TaMo2 (Cmcm) | SevenNet-0 (machine-learned potential) | K0: 237 GPa
CsRbLiRhBr6 (P3m1) | PET-OMAD-S (machine-learned potential) | volume: 30.0 Å³ per atom
MnAl (Pm-3m), (110)-plane biaxial strain: -1.6% | DFT (PBEsol) | total magnetic moment per atom: 0.92 μ_B/atom
SnMgSe2 (P6_3mc), -0.8% uniaxial deformation along [1-100] | HSE06 hybrid DFT | theoretical smallest direct gap: 2.067 eV